{"formula": "F-segregated Rh(111)/TiN(001) coincidence interface", "case": "one solute atom per 1.00 nm², matched at 16:11 surface cells, rotated by 4.3°, TiN strained by 2.4% and -0.8%", "xc": "PBEsol", "remark": "the same calculation in r2SCAN missed its lab check; an idealized interface, with no sites tried inside the TiN", "effect of solute on work of separation, per solute atom, Rice-Wang (positive = cohesion-enhancing, negative = embrittling), TiN-side fracture surface carrying the solute [eV]": -2.92}
{"formula": "gas-phase dissociative ionization e⁻ + Hf(NHMe)(OMe)3 → Hf(NHMe)(OMe)2 + OCH3⁺ (rearranged) + 2 e⁻", "xc": "ωB97M-V//ωB97X-D3(BJ)", "remark": "not checked against measurements", "0 K thermochemical threshold energy [eV]": 12.28}
{"formula": "amorphous In-Ga-Zn-O (In:Ga:Zn = 5:1:6)", "case": "H atom (neighbours In at 1.78 Å (which has 4 O); nearest O at 2.45 and 2.47 Å) at an O vacancy holding one H (charge 0; as H on metal; the missing O was bonded to 2 In and 2 Zn; nearest metals In at 2.0 Å, Zn at 2.0 Å, In at 2.2 Å, Zn at 2.7 Å and Ga at 3.6 Å)", "xc": "LAK on r²SCAN geometries", "remark": "a learned potential made the glass; this form is never the stable one in HSE06", "s-like net spin within the atom's PAW radius [electrons]": 0.016}
{"formula": "the gas-phase dissociative ionization e⁻ + AsH(vinyl) → As(vinyl)⁺ + H + 2 e⁻", "xc": "r²SCAN-D4//ωB97X-D3(BJ)", "remark": "not checked against measurements", "0 K thermochemical threshold energy [eV]": 11.29}
{"formula": "third transition state in the aqueous cleavage of the Ge-F bond of [GeF4-F]⁻ by water", "case": "3 further explicit waters, in pure water, associative path; at this point: Ge-F breaks and H transfer", "xc": "B3LYP-D4/C-PCM", "interatomic distance r(Ge-F) for the bond to the departing group [Å]": 2.867, "modulus of the imaginary frequency ω_i [cm^-1]": 69}
{"formula": "unpassivated silicon (100) in the p(2×2) tilted-dimer structure", "case": "surface Si atom (bonded to 3 Si, and to N of the adsorbate; 0.2 Å below the adsorbate-free surface's top heavy atom) beside intact adsorbed SiMe3(NMe2), coverage 0.85 per nm²", "xc": "HSE06 ΔSCF on r²SCAN+rVV10 geometries", "remark": "its lab check passed, but had no case like this", "BE(Si 2p3/2) relative to E_vac of the surface prior to adsorption (single-line experimental calibration) [eV]": 105.15, "Si 2p3/2 BE shift from the substrate signal [eV]": 0.85}
{"formula": "HF-induced Si–O bond scission in Si(CH3)2F–OSiH3 (low-k OSG cluster model) in water", "case": "3 further explicit waters, etchant at 1 mol/L, associative path", "xc": "ωB97M-V/SMD//B3LYP-D4", "remark": "this method missed its lab check", "ΔG of the reactant complex vs. separated reactants (25 °C) [kJ mol⁻¹]": 31.5, "Gibbs free energy of the first transition state (Si-F bond formation and 2 H transfers) relative to the separated reactants at 25 °C [kJ mol⁻¹]": 65.5, "ΔG(INT) vs. separated reactants (adduct, 25 °C) [kJ mol⁻¹]": 65.2, "free energy of the second transition state (Si–O bond breaking and hydrogen transfer) with respect to the isolated reactants at 25 °C [kJ mol⁻¹]": 68.8, "Gibbs free energy of the product complex relative to the separated reactants at 25 °C [kJ mol⁻¹]": 20.3}
{"formula": "InGaZnO4 in the amorphous state", "case": "O atom (neighbours Ga at 1.88 Å (which has 5 O), Zn at 2.00 Å (5 O), In at 2.10 Å (5 O), In at 2.17 Å (5 O)), defect-free, quenched sample 1", "xc": "LAK ΔSCF on r²SCAN geometries", "remark": "not checked against measurements; a learned potential made the glass", "ΔBE(O 1s) relative to the O mean in the defect-free film [eV]": -0.20}
{"formula": "α-quartz silica", "sg": "#154", "case": "Al at the Si position, charge 0, spin 1/2, about C1 symmetry, nucleus: O with 1 Si at 1.60 Å and 1 Al at 1.71 Å, 2.67 Å from the atom with the most spin", "xc": "PBEsol on HSE06 geometries", "remark": "HSE06, which gave the structure, may spread the hole too far", "¹⁷O isotropic hyperfine coupling constant [MHz]": -9.32, "anisotropic part b of the ¹⁷O hyperfine interaction (A∥ = a_iso + 2b) [MHz]": -26.0, "spin density integrated over the atom's Voronoi cell [electrons]": 0.170}
{"formula": "tetragonal germania", "case": "As at an interstitial site", "xc": "r2SCAN", "remark": "the guest may have taken a host atom's site", "Q_Bader(As), q = +5 [e]": 2.95}
{"formula": "A15 Mo3Al", "xc": "RPBE//rev-vdW-DF2", "remark": "not checked against measurements", "harmonic ΔG of formation at 200 °C [eV/atom]": -0.217, "harmonic ΔG of formation at 300 °C [eV/atom]": -0.214, "harmonic ΔG of formation at 400 °C [eV/atom]": -0.210}
{"formula": "a free-standing (110) film of 4 cation layers cut from tetragonal (P42/nmc) Hf0.5Zr0.5O2", "case": "indexed on a 3.6 × 3.6 × 5.2 Å cell, Hf and Zr in alternate planes, with 2 H2O taken up on each face per 26 Å² cell", "xc": "r²SCAN+rVV10", "remark": "not checked against measurements", "cation sublattice layer spacing L1–L2 (L1 at the surface, both faces averaged) [Å]": 2.533, "cation sublattice layer spacing L2–L3 (L1 at the surface, both faces averaged) [Å]": 2.521}
{"formula": "gas-phase ligand exchange Al(CH3CH(CH3)O)(CH3)2 + AlH3 → AlH(CH3)2 + AlH2(CH3CH(CH3)O)", "xc": "collision-limit rate theory on ωB97M-V//ωB97X-D3(BJ)", "remark": "not checked against measurements; no saddle was found, and the real rate may be far lower; the pair may be trapped as a complex", "upper bound on log₁₀(k_∞/k_coll) at 100 °C": -0.2, "upper bound on log₁₀(k_∞/k_coll) at 200 °C": -0.1, "upper bound on log₁₀(k_∞/k_coll) at 300 °C": -0.1, "upper bound on log₁₀(k_∞/k_coll) at 400 °C": -0.1}
{"formula": "w-AlN:Sc with Sc at 27.1% of cation sites", "case": "(0001) film at 0% biaxial strain, one quasi-random Al35Sc13N48 cell", "xc": "r²SCAN+rVV10", "mean Bader net atomic charge on aluminum [e]": 2.49, "mean Bader net atomic charge on scandium [e]": 1.88, "mean Bader net atomic charge on nitrogen [e]": -2.33}
{"formula": "a free-standing (112) film of 8 cation layers cut from tetragonal (P42/nmc) HfO2", "case": "indexed on a 3.6 × 3.6 × 5.2 Å cell, with 3 NH3 taken up on each face per 36 Å² cell", "xc": "PBEsol on r²SCAN+rVV10 geometries", "remark": "not checked against measurements; the film left that phase as it relaxed, and what it became depends on the search", "slab energy in excess of the bulk crystal and free NH3 at 0 K, divided by the total area of both surfaces [J/m2]": -0.045, "relative energy ΔE taking the bulk m-phase (P21/c) and isolated NH3 at 0 K as zero [meV per cation]": 122.0, "binding energy per adsorbed NH3 relative to the pristine film (negative for favorable binding) [eV]": -1.323}
{"formula": "O(2×2)/Ru(0001) surface with hcp-site O at 1/4 ML coverage", "case": "O atom (in C9H9O3Ru; bonded to C) of the adsorbed product of the step Ru(dmbd)(CO)3 → C9H9O3Ru* + H* (Ru(dmbd)(CO)3 dissociates at a C-H bond of one of the diene's methyls; dmbd = 2,3-dimethylbutadiene), coverage 0.99 per nm²", "xc": "r²SCAN ΔSCF on r²SCAN+rVV10 geometries", "remark": "its lab check passed, but had no case like this; the product may have lower forms", "BE(O 1s) relative to the Fermi edge with single-line experimental calibration [eV]": 533.14}
{"formula": "excess Al atom in non-crystalline Si4O5N2", "case": "charge +2, Fermi level at mid-gap, mean over cells' lowest sites", "xc": "PBEsol on r²SCAN geometries", "remark": "not checked against measurements; a learned potential made the glass; charge or spin leaves the guest in some cells", "E_sol vs. bulk Al [eV]": 2.20, "E_sol vs. isolated Al atom [eV]": -1.61}
{"formula": "interstitial C at the metastable form of the coincidence interface of Al-terminated θ-CuAl2(001) with Ta-terminated WC-type TaN(0001)", "case": "one solute atom per 1.08 nm², matched at 3:15 surface cells, rotated by 15°, TaN strained by 0.1% and -3.7%", "xc": "PBEsol", "remark": "the same calculation in r2SCAN missed its lab check; an idealized interface, with no sites tried inside the TaN; the clean interface may be only metastable; the conductor would break within itself first; the fracture surfaces are metastable", "effect of solute on work of separation, per solute atom, Rice-Wang (positive = cohesion-enhancing, negative = embrittling), TaN-side fracture surface carrying the solute [eV]": -0.96}
{"formula": "O vacancy filled by one H in amorphous In-Ga-Zn oxide, In:Ga:Zn atomic ratio 1:3:6", "case": "charge -1, with H bonded to Ga at 1.54 Å, and 2.82 Å from the nearest O", "xc": "r2SCAN", "remark": "a learned potential made the glass; this method's wavenumbers just missed their lab check", "ω_max of H (harmonic) [cm^-1]": 1964, "Bader charge on H [e]": -0.37}
{"formula": "gas-phase dissociation (SiMeCl2)2⁺ → SiMeCl2⁺ + SiMeCl2", "case": "parent molecule: 1,1,2,2-tetrachloro-1,2-dimethyldisilane", "xc": "ωB97M-V//ωB97X-D3(BJ)", "remark": "not checked against measurements", "E_diss at 0 K [eV]": 1.50}
{"formula": "ordered In0.125Al0.875N", "sg": "#8", "case": "Bi at the Al position, an ordered alloy, on the 2a site with 4 N neighbours at a mean 1.91 Å", "xc": "HSE06", "most positive stable charge state [e]": 2, "minimum stable charge state [e]": -1}
{"formula": "an O vacancy with added N near the interface of amorphous HfO2 on amorphous In2O3", "case": "5.4 Å into the amorphous HfO2 from interface 1", "xc": "HSE06", "remark": "one site in one model; a metastable level; the defect moves or rebonds away from this site; includes a wider rearrangement of the stack; an unsure charge correction; this method missed its lab check", "(+4/+3) charge transition level above the VBM of amorphous In2O3 [eV]": 1.90}
{"formula": "periodic (111) heterostructure of alternating SrTiO3 and CaTiO3 perovskite layers", "case": "2 and 2 cation planes in turn, stress-free, space group P-1, pseudocubic axes a ≤ b ≤ c", "xc": "LDA", "remark": "not checked against measurements; functionals disagree on whether it's polar; omits the quantum motion that keeps real SrTiO3 non-polar", "formal-charge ionic polarization [μC/cm2]": 0.0}
{"formula": "reaction Rh(cod)(Cp)* → Rh(Cp)* + cod* on Rh(111) precovered with 5.7 NH per nm²", "case": "1.57 nm² cell, cod: 1,5-cyclooctadiene", "xc": "rev-vdW-DF2", "remark": "DFT didn't follow the whole path", "length of the breaking Rh-C bond in the transition state [Å]": 2.41, "magnitude of the imaginary frequency at the transition state in the rigid-slab approximation [cm^-1]": 42, "q_ads(TS), net Bader charge [e]": 0.39, "zero-point vibrational energy correction to the forward reaction barrier [eV]": -0.05}
{"formula": "cubic In2O3 (space group Ia-3) in which W replaces 3.12% of the In atoms (9.5×10²⁰ cm⁻³)", "case": "periodic array of neutral dopants, site beside 6 O, at the undoped r2SCAN lattice, site symmetry 2, no spin-orbit coupling", "xc": "HSE06 on r²SCAN geometries", "remark": "not checked against measurements; another form is close in energy, and other methods may prefer it", "change in VBM energy due to doping, with the host atom cores as reference [eV]": -0.057, "Bloch spectral weight of the VB edge [%]": 93, "W-projected weight of the valence-band edge [%]": 0.0, "minority-spin VBM minus majority-spin VBM [eV]": 0.021, "ΔE_C on doping (host-core aligned) [eV]": -0.083, "unfolded spectral weight of the conduction band minimum [%]": 94}
{"formula": "aluminum antimonide", "case": "Sn at the Al position, charge +1", "xc": "HSE06", "isotropic on-site force constant of Sn [eV/Å²]": 9.5}
{"formula": "reaction 7 Al(CH3CH(CH2)CH3)3(g) + Ti(N(CH3)2)4(g) → Al3Ti(s) + 4 Al(CH3CH(CH2)CH3)2(N(CH3)2)(g) + 13/2 CH3CH(CH3)CH3(g) + 13/2 CH3C(CH2)CH3(g)", "xc": "ωB97M-V with measured sublimation enthalpies and rev-vdW-DF2's formation energy of the solid", "remark": "this method missed its lab check", "change in enthalpy on reaction, ΔH, at 298 K [eV]": -1.58}
{"formula": "amorphous In-Zn oxide (In:Zn = 1:5)", "case": "Zn atom (bonded to 4 O; 2.56 Å from the defect) at an O vacancy holding two H (charge +2; as one H on metal and a hydroxyl; the missing O was bonded to 3 In; nearest metals In at 2.1 Å, In at 2.2 Å, In at 2.9 Å, Zn at 3.5 Å and In at 3.6 Å)", "xc": "LAK on r²SCAN geometries", "remark": "such values missed their lab check; a learned potential made the glass", "⁶⁷Zn quadrupolar coupling constant C_Q [MHz]": 13.2}
{"formula": "bare WC(0001), ending in W", "case": "aniline adsorbed, 0.88 nm² cell, gas at 10 Pa", "xc": "transition-state theory on r²SCAN+rVV10", "remark": "not checked against measurements", "log10 θ_eq of the intact molecule at 250 °C, neglecting reactions": 0.0}
{"formula": "a shorted capacitor of polar (Pca21) Hf0.5Zr0.5O2 (001) between Pt(110) electrodes", "case": "8 cation planes thick, ordered alloy, fcc Pt strained to fit the film, abrupt single-domain model, polarization counted from cubic fluorite, planes counted from the interface that the polarization points away from", "xc": "r²SCAN+rVV10", "remark": "not checked against measurements; the electrode is strained by up to 5.7%; an electrode reconstructed", "local density of states at the Fermi energy in cation plane 7 [per eV per cation]": 0.0030, "local density of states at the Fermi energy in cation plane 8 [per eV per cation]": 0.039}
{"formula": "AlBrCl3 adsorbed on the Al-terminated Al3Ta(110) surface", "xc": "rev-vdW-DF2", "q_Bader(ads) [e]": -1.86, "ΔΦ upon adsorption (1 adsorbate per 1.4 nm²) [eV]": 0.57, "highest harmonic wavenumber of the adsorbate [cm^-1]": 301}
{"formula": "gas-phase dissociation Ir(acac)(cod)⁺ → Ir(acac) + cod⁺", "case": "acac: acetylacetonato, cod: 1,5-cyclooctadiene", "xc": "ωB97M-V//ωB97X-D3(BJ)", "remark": "not checked against measurements", "E_diss at 0 K [eV]": 6.85}